formula  symmetry  case  method  remark  result
Y2SSe2  R-3m  -  r2SCAN  doubtful: it includes the strain energy of another functional's geometry  ΔE_f -2.18 eV/atom
RuIrNi2Al4  Pmm2  -  PBEsol  -  ΔE_f -0.74 eV/atom
InSnTe3  P-31m  -  LDA  -  ΔE_f -0.14 eV/atom
GdVO4  P4/nbm  -2% uniaxial strain along [110]  HSE06  -  lowest zone-centre optic mode frequency (negative when imaginary) 104.4 cm^-1